Calculated properties

According to rev-vdW-DF2 on r2SCAN+rVV10 geometries, single Ti atom on freestanding 1T-PtS2 monolayer with one S vacancy in the top S layer (remark: not checked against measurements; the top is a crossing of two electronic states; a trap on the path costs more to leave; from below, a trap on the path costs more to leave; assumes that the spin changes freely) has a penetration barrier from above, relative to the landing site of 2.20 eV and a crossing barrier from the lower face to the upper face, with the landed adatom as initial state of 0.18 eV.
At the r2SCAN+rVV10 level, the reaction Ru(C6H6)(chd) → C12H13Ru* + H* (by C-H scission; Ru(C6H6)(chd) = (benzene)(1,3-cyclohexadiene)ruthenium) at a full inhibitor layer of acetylacetone (enol) (bound by Hacac → C5H7O2* + ½ H2; 2.5 per nm²) on clean Ru(0001) (1.57 nm² cell) (remark: an unconfirmed saddle; the inhibitors move aside, over an unknown barrier) shows a net Bader charge of the reacting C atom at the TS of -0.21 e and a net Bader charge of the reacting H atom at the TS of -0.03 e.
According to HSE06 on r2SCAN geometries, a Ga atom (bonded to 4 O; 3.50 Å from the defect) at interstitial H (charge -1; as a hydroxyl; nearest metals Zn at 2.6 Å, Zn at 2.7 Å, Zn at 2.8 Å, In at 2.9 Å and In at 3.3 Å) in a-InGaZnO4 cooled at a rate of 270 × 10¹² K/s (remark: such values missed their lab check; a learned potential made the glass; metals trap two of the electrons, and in HSE06 such forms are almost never as stable as charge +1; includes a lasting rearrangement of the glass) has a ⁷¹Ga C_Q of -25.4 MHz.
According to HSE06 + transition-state theory with a kT/h prefactor, V_O near the a-SiO2/a-InGaZnO4 interface, model 2 (5.4 Å into the amorphous SiO2 from interface 1, total charge +1, reaction: Si-H-Si → Si-Si + H on a nearby anion) (remark: one path at one site in one model; the products have a lower arrangement; not checked against measurements) has a base-10 logarithm of the reverse rate constant (s⁻¹) including zero-point energy at 125 °C of -7.5 and a base-10 logarithm of the reverse rate constant (s⁻¹) including zero-point energy at 400 °C of 1.0.
According to HISS, the point defect Mn_Si in c-Si (net spin 3 μB at charge 0 and 4 μB at charge -1) (remark: may be a broken-symmetry spin state; the carrier changes its orbital on the way; from an extrapolated curve; such barriers missed their lab check, and real ones can be far lower) has a ΔEb for electron capture, q = 0 (classical, from potential energy curves along the configuration coordinate) of 0.92 eV and a classical activation energy for hole capture at charge -1, from the CC diagram of 1.89 eV.
At the r2SCAN+rVV10 level, the etch step *IrCl2 + *Cl → IrCl3(g) (the Ir is an adatom, and takes Cl from the terrace) on Ir(111) whose terrace holds 1.0 Cl atoms per nm² (1.02 nm² cell) (remark: not checked against measurements; other bonds change too; the initial surface has a lower form) shows an energy of reaction to the adsorbed products, desorption energy not included of 0.38 eV.
According to RPBE-D3//r2SCAN+rVV10, tBuNHNH2 adsorbed on α-cristobalite SiO2(101) with 4.9 single silanols per nm² (coverage 0.61 per nm², intact) (remark: the same calculation in r2SCAN+rVV10 missed its lab check) has an adsorption energy (negative if bound) of -0.97 eV.
At the PBEsol ΔSCF on r2SCAN+rVV10 geometries level, a Cl atom (in Cl3Hf; bonded to Hf) of reacted HfCl4 (split into Cl3Hf (on Hf and O) and Cl (on Hf)) on hydroxylated m-HfO2(-111) with terminal and bridging OH coverages of 2.3 and 2.3 nm⁻² (coverage 0.76 per nm²) (remark: not checked against measurements; other products may be lower) shows a chemical shift ΔEb of the chlorine 2p3/2 binding energy relative to chlorine bonded to hafnium in HfCl4 vapour of -2.71 eV.
According to harmonic transition-state theory on optB88-vdW//rev-vdW-DF2, the step BF* + H* → HF* + B* on the (110) facet of W (remark: the same calculation in rev-vdW-DF2 missed its lab check on barriers; only an estimate, as no saddle converged) has a log10 k_fwd (s⁻¹ per site, unit coverages) at 200 °C of -13.5, a log10 k_fwd (s⁻¹ per site, unit coverages) at 300 °C of -8.7, a log10 k_fwd (s⁻¹ per site, unit coverages) at 400 °C of -5.3 and a log10 of the reverse rate constant in s⁻¹ at 300 °C, per site at unit coverages of 8.8.
According to ωB97M-V//r2SCAN+rVV10, the reaction Hf* + 4 F* + 3 HCl(g) → Hf vacancy + HfFCl3(g) + 3 HF(g) at a top Hf atom (originally bonded to 6 F) on (100) surface of HfF4 (1.52 nm² cell) (remark: r2SCAN+rVV10 missed its lab check on which materials etch) has a ΔE_overall per atom removed of 4.24 eV.
According to r²SCAN, Cu at the Σ3 (111)[1-10] symmetric tilt grain boundary in fcc Rh (most stable site, one solute atom per 0.75 nm²) has a nearest Rh neighbor distance of the Cu solute of 2.68 Å, a Bader charge of the copper solute of 0.23 e and a V_Vor(Cu solute) of 13.6 Å3.
According to RPBE on rescaled r2SCAN geometries, F at a vacancy trap on the Al sublattice of cubic Al3Sc (Pm-3m) (F next to 1 Al and 2 Sc, including the vacancy's formation, F taken from F2 gas, removed Al referred to the pure element) (remark: not checked against measurements) has an E_sol (no ZPE) of -1.42 eV and a solution energy including r2SCAN zero-point energy of -1.40 eV.